Calculated properties

Compound & System & Method & Remark & C_Q(¹¹⁵In) [MHz] & Quadrupole asymmetry parameter η \\
\hline
low-density amorphous InGaZnO$_{4}$ (4.75 g/cm³) & In atom (bonded to 4 O and 1 H; to 5 O without the defect; 2.14 Å from the defect) at an O vacancy holding one H (charge +1; as H on metal; the missing O was bonded to 3 In; nearest metals In at 1.9 Å, In at 2.1 Å, In at 2.1 Å, Zn at 3.2 Å and Zn at 3.4 Å) & r²SCAN & such values missed their lab check, which had only other elements; a learned potential made the glass & 319 & 0.09 \\